{"formula": "TiTaHfAl5", "sg": "P4/mmm", "xc": "PBEsol", "atomic volume [A^3/atom]": 16}
{"formula": "NbGaO4", "sg": "Pnc2", "xc": "optB88-vdW", "theoretical VBM–CBM gap [eV]": 3.2}
{"formula": "TiBaAs2", "sg": "P6_3/mmc", "case": "biaxially strained by +3.6% in the (0001) plane, cell otherwise fixed", "xc": "SevenNet-0 (machine-learned potential)", "min. optical phonon freq. at Γ (imag. as negative) [1/cm]": 44.37}
{"formula": "PtSnHfSe6", "sg": "R3", "case": "(0001) in-plane biaxial strain of -1.2%", "xc": "r2SCAN+D3(BJ)", "theoretical minimum direct band gap [eV]": 1.471}
{"formula": "WO3", "sg": "P2_1/c", "case": "sheared by +3.6% between the [001] and [010] axes", "xc": "PBEsol", "min. optical phonon freq. at Γ (imag. as negative) [1/cm]": 44.45}
{"formula": "Mg2Be2Se3Te", "sg": "R3m", "xc": "rSCAN", "remark": "doubtful", "me* [m₀]": 0.38}
{"formula": "Ge3C", "sg": "Imm2", "xc": "GFN1-xTB (tight binding)", "Vickers hardness HV from an empirical formula [GPa]": 7.558, "longitudinal sound velocity vl (polycrystalline) [km/s]": 5.606, "polycrystalline transverse sound velocity [km/s]": 3.089, "elastic Debye temperature θD [K]": 389.7}
{"formula": "Rb2TlPO4", "sg": "Imm2", "case": "on the lattice of K2TlPO4", "xc": "DD-r2SCANH", "theoretical VBM–CBM gap [eV]": 6.6}
{"formula": "GaCuSeTe", "sg": "I2_12_12_1", "case": "(100) in-plane biaxial strain of +0.8%", "xc": "PBEsol", "min. optical phonon freq. at Γ (imag. as negative) [1/cm]": 57.42}
{"formula": "WLu6S12", "sg": "R-3", "xc": "SevenNet-0 (machine-learned potential)", "single-crystal elastic constant C44 [GPa]": 28.29, "Hill-averaged Poisson ratio": 0.335, "longitudinal sound velocity vl (polycrystalline) [km/s]": 3.960, "polycrystalline transverse sound velocity [km/s]": 1.975, "elastic Debye temperature θD [K]": 234.3}
{"formula": "Li5NBr2", "sg": "Immm", "case": "+2.25% shear strain between [010] and [100]", "xc": "B1WC", "theoretical minimum direct band gap [eV]": 3.476, "E_strain [meV/atom]": 0.677, "shear stress [GPa]": 0.577}
{"formula": "Al3PtTa2", "sg": "R-3m", "xc": "PET-MAD-S 1.6 (machine-learned potential)", "remark": "without LO-TO splitting", "top zone-centre optical mode [1/cm]": 536}
{"formula": "AuAgTa3", "sg": "I4mm", "xc": "HSE06", "atomic volume [A^3/atom]": 18}
{"formula": "Fr2PI4Br", "sg": "I4mm", "xc": "PBE0", "GH [GPa]": 3.60, "Young's modulus (Voigt–Reuss–Hill average) [GPa]": 9.13, "single-crystal elastic constant C11 [GPa]": 10.04, "single-crystal elastic constant C12 [GPa]": 3.56, "single-crystal elastic constant C13 [GPa]": 5.17, "single-crystal elastic constant C33 [GPa]": 11.38}
{"formula": "ordered Ga0.5In0.5S", "sg": "R3m", "xc": "PET-OMAD-S (machine-learned potential)", "single-crystal elastic constant C44 [GPa]": 21.60, "Hill-averaged Poisson ratio": 0.289, "longitudinal sound velocity vl (polycrystalline) [km/s]": 4.078, "polycrystalline transverse sound velocity [km/s]": 2.221, "elastic Debye temperature θD [K]": 266.8}
{"formula": "Ga3GdO6", "sg": "C2/m", "xc": "PBEsol", "atomic volume [A^3/atom]": 12}
{"formula": "ScHBr2", "sg": "P6_3/mmc", "xc": "MACE-MPA-0 (machine-learned potential)", "remark": "doubtful: it includes the strain energy of another functional's geometry", "E_f [eV per atom]": -1.5}
{"formula": "AgScBaS2Se", "sg": "Cmcm", "xc": "r²SCAN", "low-frequency dielectric constant": 28}
{"formula": "AlRuMg2", "sg": "P6_3/mmc", "xc": "HSE06", "theoretical VBM–CBM gap [eV]": 0.0}
{"formula": "ordered Hf0.5Zr0.5S2", "sg": "P2/m", "case": "[010] axis strained uniaxially by -1%", "xc": "HSE06+D3", "a-axis lattice constant [angstrom]": 6.314, "b-axis lattice constant [angstrom]": 3.603, "c [angstrom]": 12.33, "D_calc [g/cc]": 4.780, "mean NN distance [angstrom]": 2.534, "minimum distance from Zr to its nearest neighbors [angstrom]": 2.547}
{"formula": "TiCu5", "sg": "Cmmm", "xc": "LDA", "remark": "doubtful: it includes the strain energy of another functional's geometry", "E_f [eV per atom]": 0.0}
{"formula": "Sn3HfSSe7", "sg": "P3m1", "xc": "optB88-vdW", "E_f [eV per atom]": -0.6}
{"formula": "PbBaO3", "sg": "C2/m", "xc": "MACE-MPA-0+D3(BJ) (machine-learned potential)", "E_f [eV per atom]": -1.9}
{"formula": "ZrSrP2O8", "sg": "C2/m", "xc": "PBEsol", "theoretical minimum direct band gap [eV]": 4.120}
{"formula": "HgCd3S2Te2", "sg": "P3m1", "case": "pressure: 6 GPa", "xc": "Stillinger-Weber (force field)", "atomic volume [A^3/atom]": 26}
{"formula": "Sn2TaTi3", "sg": "P-3m1", "xc": "PET-MAD-S 1.6 (machine-learned potential)", "atomic volume [A^3/atom]": 18}
{"formula": "BeTe", "sg": "P-3m1", "xc": "HSE06+D3(BJ)", "theoretical minimum direct band gap [eV]": 3.369, "experiment": "BeTe (F-43m): smallest direct gap 4.1 eV (298 K)"}
{"formula": "SnGe8Pb3", "sg": "Pmm2", "case": "at 1 GPa", "xc": "SevenNet-0 (machine-learned potential)", "remark": "doubtful: it relaxed to a cell whose proportions differ from the given one's by over 8%; without LO-TO splitting", "top zone-centre optical mode [1/cm]": 216}
{"formula": "Ta2PbO6", "sg": "P4/mmm", "case": "[001] axis strained uniaxially by +0.75%", "xc": "HSE06+BSE", "refractive index n at 589 nm with electron-hole interaction": 2.502}
{"formula": "GaHf2N", "sg": "R3m", "xc": "HSE06", "min. optical phonon freq. at Γ (imag. as negative) [1/cm]": 107.0}
{"formula": "BeNaAs", "sg": "P6_3/mmc", "xc": "HSE06", "theoretical minimum direct band gap [eV]": 2.122}
{"formula": "Zn4Se3S", "sg": "P-43m", "xc": "HSE06", "remark": "doubtful: it includes the strain energy of another functional's geometry", "enthalpy of mixing ΔH_mix from the F-43m end members ZnS and ZnSe [meV/atom]": 7.375}